(V_O + N) near the interface of polar-oriented Al0.25Ga0.75N with overlying SiO2, interface 1, a-SiO2 on the metal face of Al0.25Ga0.75N(0001), 1.0 Å into the SiO2 by HISS (remark: one site in one model; not checked against measurements) => binding energy (positive if bound) relative to a free N atom (charge +1 before and after) 4.79 eV, binding energy (positive if bound) relative to a free N atom (charge 0 before and after) 5.22 eV, binding energy (positive if bound) relative to a free N atom (Fermi level at the CBM of Al0.25Ga0.75N) 6.36 eV
V_O–N complex near the a-La2O3/a-SiO2 interface, within non-crystalline La2O3, 0.5 Å from interface no. 1 by HSE06 (remark: one site in one model; not checked against measurements) => binding energy (positive if bound) relative to a free N atom (charge +1 before and after) 5.07 eV, binding energy (positive if bound) relative to a free N atom (charge 0 before and after) 4.87 eV, binding energy (positive if bound) relative to a free N atom (Fermi level at mid-gap of amorphous La2O3) 5.58 eV, binding energy (positive if bound) relative to a free N atom (Fermi level at the CBM of amorphous La2O3) 7.94 eV
S vacancy with added N near the interface of amorphous SiO2 on monolayer MoS2, distance to interface 1 = 1.5 Å, in 1L-MoS2 by HISS (remark: one site in one model; a nearby site is lower; a lower state of another sort isn't counted; includes a wider rearrangement of the stack; not checked against measurements) => binding energy (positive if bound) relative to a free N atom (Fermi level at the CBM of monolayer MoS2) 5.73 eV
V_O–N complex near the a-Al2O3/a-InGa3Zn2O8 interface, within non-crystalline InGa3Zn2O8, 1.1 Å from interface no. 1 by HISS (remark: one site in one model; a lower structure may be missing; the passivant doesn't stay bonded at the defect; includes a wider rearrangement of the stack; an unsure charge correction; not checked against measurements) => binding energy (positive if bound) relative to a free N atom (Fermi level at the VBM of amorphous InGa3Zn2O8) 8.52 eV
V_O–N complex near the a-HfO2/a-In3GaZn2O8 interface, within non-crystalline HfO2, 0.1 Å from interface no. 1 by HISS (remark: one site in one model; a lower state of another sort isn't counted; a lower structure may be missing; includes a wider rearrangement of the stack; not checked against measurements) => binding energy (positive if bound) relative to a free N atom (Fermi level at the VBM of amorphous In3GaZn2O8) 7.46 eV
V_O–N complex near the a-HfO2/a-InGa3Zn2O8 interface, within non-crystalline HfO2, 2.0 Å from interface no. 1 by HSE06 (remark: one site in one model; includes a wider rearrangement of the stack; a lower state of another sort isn't counted; a lower structure may be missing; the defect moves or rebonds away from this site; not checked against measurements) => binding energy (positive if bound) relative to a free N atom (Fermi level at the VBM of amorphous InGa3Zn2O8) 9.64 eV, binding energy (positive if bound) relative to a free N atom (Fermi level at mid-gap of amorphous InGa3Zn2O8) 5.35 eV
V_O–N complex near the a-HfO2/a-SiO2 interface, within non-crystalline HfO2, 2.7 Å from interface no. 1 by r2SCAN (remark: one site in one model; includes a wider rearrangement of the stack; a lower structure may be missing; not checked against measurements) => binding energy (positive if bound) relative to a free N atom (Fermi level at mid-gap of amorphous HfO2) 4.64 eV
an O vacancy with added N near the interface of orthorhombic Hf0.5Zr0.5O2(100) on amorphous Al2O3, 0.7 Å into the amorphous Al2O3 from interface 1 by r2SCAN (remark: one site in one model; not checked against measurements) => binding energy (positive if bound) relative to a free N atom (charge 0 before and after) 5.99 eV, binding energy (positive if bound) relative to a free N atom (Fermi level at the CBM of orthorhombic Hf0.5Zr0.5O2) 8.70 eV